Calculated properties

[r2SCAN+rVV10 with HSE06 band edges] trigonal SrMg2As2(0001)/orthorhombic Cu2CdSiSe4(010) heterojunction, fit 2: valence offset (film less substrate) = 0.692 eV, conduction offset (film less substrate) = 0.976 eV
[r2SCAN with HSE06 band edges] IrO2–InAlAs2(001) interface (remark: this method failed a lab check: a barrier's change between two contacts on one III–V crystal; this method failed a lab check: a barrier's change between two nitrides or other such compounds on Si or Ge): electron barrier = 0.965 eV, hole barrier = 0.395 eV
[r2SCAN+rVV10] orthorhombic ZrTe5(010) on cubic GaAs(111)B (remark: this method failed a lab check: work of separation): work of separation = 0.317 J/m²
[hybrid DFT (HSE06)] SrGeSe2 [Pmc21, No. 26]: calculated band gap = 1.17 eV